{"formula": "LiMn15O32", "sg": "Fmmm, #69", "xc": "r²SCAN+U", "remark": "the magnetic order is undecided", "largest atom-resolved magnetic moment [Bohr magnetons]": 2.54, "Js [T]": 0.31, "abs((N_↑ − N_↓)/(N_↑ + N_↓)) at EF [%]": 87, "energy advantage of parallel spin alignment over the best alternative arrangement [meV per magnetic atom]": -12}
{"formula": "TlAl(SO4)2", "sg": "P-3m1, #164", "xc": "r2SCAN", "V/N [A^3/atom]": 14}
{"formula": "ZnGeF6", "sg": "R-3, #148", "xc": "DD-RSH-CAM with spin-orbit coupling", "calculated bandgap [eV]": 11.9}
{"formula": "KBaLaI6", "sg": "P312", "xc": "r2SCAN", "calculated bandgap [eV]": 3.8}
{"formula": "YCo2B2", "sg": "Fddd", "xc": "PBE", "E_form [eV/atom]": -0.5}
{"formula": "CsPb2F6", "sg": "Fm-3m, #225", "xc": "r2SCAN", "E_form [eV/atom]": -2.5}
{"formula": "Mn2Ir2Al", "sg": "I4/mmm, #139", "xc": "r2SCAN", "largest atom-resolved magnetic moment [Bohr magnetons]": 3.82, "Js [T]": 0.00, "abs((N_↑ − N_↓)/(N_↑ + N_↓)) at EF [%]": 0.0, "energy advantage of parallel spin alignment over the best alternative arrangement [meV per magnetic atom]": -346}
{"formula": "Hg3Ga2S2Cl8", "sg": "P-3m1, #164", "xc": "PBE", "calculated minimum direct band gap [eV]": 2.87}
{"formula": "Cs6PtSeI2", "sg": "P21/m", "xc": "r²SCAN+rVV10", "mass fraction released as I in the first step [%]": 19.2}
{"formula": "YPtCd2", "sg": "Pnma", "xc": "r2SCAN", "E_form [eV/atom]": -0.7}
{"formula": "MnCrSe2", "sg": "C2/m", "xc": "r2SCAN", "E_form [eV/atom]": -0.8}
{"formula": "Na2CuAlP2", "sg": "Ibam, #72", "xc": "r2SCAN", "magnetic moment per atom [Bohr magnetons per atom]": 0.0}
{"formula": "Rh5B4", "sg": "P6_3/mmc, #194", "xc": "PBE", "mass per unit volume [g/cm^3]": 9.42, "decomposition energy (negative if stable) [meV per atom]": -18, "E_coh [eV/atom]": 6.33, "N(EF) [per eV per atom]": 0.45, "experiment": "density 9.6 g/cm³ (hexagonal, theoretical density)"}
{"formula": "Li2Pd5F12", "sg": "R-3, #148", "xc": "r2SCAN", "V/N [A^3/atom]": 13}
{"formula": "Cs2CoH5", "sg": "Fmm2, #42", "xc": "r2SCAN", "mass per unit volume [g/cm^3]": 3.18, "E_coh [eV/atom]": 2.28}
{"formula": "Ca2Al3As3S2", "sg": "Pmn2_1, #31", "xc": "HSE06", "calculated bandgap [eV]": 2.3}
{"formula": "KTiNbO5", "sg": "Pnma, #62", "xc": "r2SCAN", "E_form [eV/atom]": -3.0}
{"formula": "La8Te3I8", "sg": "R-3m, #166", "xc": "r2SCAN", "E_form [eV/atom]": -1.6}
{"formula": "NbFeAs", "sg": "Pnma, #62", "xc": "r2SCAN", "mass per unit volume [g/cm^3]": 8.44, "decomposition energy (negative if stable) [meV per atom]": 135, "E_coh [eV/atom]": 5.05, "N(EF) [per eV per atom]": 0.55}
{"formula": "CaYNiSi2", "sg": "Cmcm, #63", "xc": "r2SCAN", "V/N [A^3/atom]": 20}
{"formula": "NbO2I", "sg": "Ama2, #40", "xc": "r²SCAN+rVV10", "magnetic moment per atom [Bohr magnetons per atom]": 0.0}
{"formula": "TiO2", "sg": "P63/mmc", "xc": "PBE", "mass per unit volume [g/cm^3]": 1.45, "E_coh [eV/atom]": 6.84, "experiment": "TiO2 (phase not stated): cohesive energy 456 kcal/mol (total bonding energy per mole of formula units); TiO2 (rutile, P42/mnm): density 4.26 g/cm³ (white pigment)"}
{"formula": "Li2PdTl", "sg": "I4/mmm", "xc": "r2SCAN", "magnetic moment per atom [Bohr magnetons per atom]": 0.0}
{"formula": "TlAgF6", "sg": "P-1, #2", "xc": "PBEsol", "E_form [eV/atom]": -1.4}
{"formula": "pyrochlore Lu2V2O7", "sg": "Fd-3m", "xc": "r²SCAN+U", "E_form [eV/atom]": -3.2}
{"formula": "LiOH", "sg": "P1", "xc": "r²SCAN+rVV10", "magnetic moment per atom [Bohr magnetons per atom]": 0.0}
{"formula": "BaUSb3", "sg": "I4/mmm, #139", "xc": "PBE", "mass per unit volume [g/cm^3]": 7.05, "decomposition energy (negative if stable) [meV per atom]": 235, "E_coh [eV/atom]": 3.59, "N(EF) [per eV per atom]": 1.63}
{"formula": "K2PtBr6", "sg": "P2_1/c, #14", "xc": "HSE06", "calculated bandgap [eV]": 2.4}
{"formula": "NaBe2F5", "sg": "P321, #150", "xc": "r²SCAN+rVV10", "V/N [A^3/atom]": 10}
{"formula": "Sr2NF", "sg": "Fd-3m, #227", "xc": "r2SCAN", "V/N [A^3/atom]": 19}
{"formula": "B6P", "sg": "R-3m, #166", "xc": "diffusion Monte Carlo on cohesion (with LDA's fixed nodes)", "DMC cohesive energy [eV/atom]": 5.99}
{"formula": "K8Cu3O8", "sg": "P-1, #2", "xc": "r2SCAN", "largest atom-resolved magnetic moment [Bohr magnetons]": 0.52, "Js [T]": 0.00, "energy advantage of parallel spin alignment over the best alternative arrangement [meV per magnetic atom]": -4}